First-principles data

1. Sc-Cu-Au-Sn compound ScCu2Au2Sn (Imm2): DFT-PBEsol density of electronic states g(E) within roughly 0.4 eV on either side of the Fermi level 0.528 states/eV per atom, max. Γ phonon freq. (computed cell) 271.5 cm⁻¹
2. TaIrPtZn (I-4m2): DFT-PBEsol density of electronic states g(E) within roughly 0.4 eV on either side of the Fermi level 0.356 states/eV per atom
3. Ba-Ca-Zn-Cd compound Ba2Ca8ZnCd (I4/mmm): DFT-HSE06 density of electronic states g(E) within roughly 0.4 eV on either side of the Fermi level 0.897 states/eV per atom, max. Γ phonon freq. (computed cell) 169.8 cm⁻¹, alloy formation enthalpy from the P4/mmm parent compounds BaCa4Zn and BaCa4Cd 2.015 meV atom⁻¹
4. Ir-Sn-Pb compound Ir3SnPb2 (R32): SCAN+rVV10 density of electronic states g(E) within roughly 0.4 eV on either side of the Fermi level 0.550 states/eV per atom, alloy formation enthalpy from the P63/mmc parent compounds IrSn and IrPb 3.460 meV atom⁻¹
5. Zr-Au compound ZrAu4 (I4/m): DFT (LDA) density of electronic states g(E) within roughly 0.4 eV on either side of the Fermi level 0.432 states/eV per atom
6. Ni2GeSi (Pmn21): DFT-r2SCAN density of electronic states g(E) within roughly 0.4 eV on either side of the Fermi level 0.285 states/eV per atom
7. In3AlPNSb2 (Pm): optB88-vdW density of electronic states g(E) within roughly 0.4 eV on either side of the Fermi level 0.142 states/eV per atom
8. Zr6ScGa2P3 (C2/m): DFT-PBEsol density of electronic states g(E) within roughly 0.4 eV on either side of the Fermi level 0.782 states/eV per atom, Voigt–Reuss–Hill shear modulus 32.98 GPa, Hill Young's modulus E_H 89.28 GPa, ν (Hill average) 0.353, v_L (polycrystal) 5.017 km s⁻¹, transverse acoustic velocity v_T in polycrystalline form 2.388 km s⁻¹
9. Fe2Al3 (P-3m1): DFT-HSE06 density of electronic states g(E) within roughly 0.4 eV on either side of the Fermi level 0.241 states/eV per atom, highest spin magnetic moment among all atomic sites 2.773 μ_B
10. SrRu2GeP (I4mm): DFT (LDA) density of electronic states g(E) within roughly 0.4 eV on either side of the Fermi level 0.447 states/eV per atom
11. SnGe8Pb3 (Pmm2): HLE17 density of electronic states g(E) within roughly 0.4 eV on either side of the Fermi level 0.146 states/eV per atom
12. Mn3CrAl2B4 (manganese chromium aluminum boride) (Cm): optB88-vdW+SOC density of electronic states g(E) within roughly 0.4 eV on either side of the Fermi level 0.578 states/eV per atom, highest spin magnetic moment among all atomic sites 0.090 μ_B, highest atom-resolved orbital moment m_L in absolute value 0.003 μ_B
13. Ba-Ag-Sn compound BaAg2Sn2 (Fmmm): r²SCAN+SOC density of electronic states g(E) within roughly 0.4 eV on either side of the Fermi level 0.373 states/eV per atom
14. Fe-Pd-Al compound FePd2Al3 (P-3m1): r²SCAN+SOC (remark: not the ground state) density of electronic states g(E) within roughly 0.4 eV on either side of the Fermi level 0.408 states/eV per atom, highest spin magnetic moment among all atomic sites 1.843 μ_B, highest atom-resolved orbital moment m_L in absolute value 0.031 μ_B, alloy formation enthalpy from the Pm-3m parent compounds FeAl and PdAl -17.33 meV atom⁻¹
15. Ti-Nb-W-Al compound TiNb5W2Al4 (I4mm), sheared by +1.2% between the [110] and [001] axes: DFT-HSE06 density of electronic states g(E) within roughly 0.4 eV on either side of the Fermi level 0.527 states/eV per atom, strain energy per atom 0.500 meV atom⁻¹, τ 0.858 GPa
16. InGaAl4N2As4 (Cm): r²SCAN+SOC density of electronic states g(E) within roughly 0.4 eV on either side of the Fermi level 0.062 states/eV per atom